Simulation summary

Nb$_{5}$Ni$_{4}$As$_{4}$ in I4/m, #87 was studied in DFT (PBE), where its computed VBM–CBM gap equals 0.00 eV.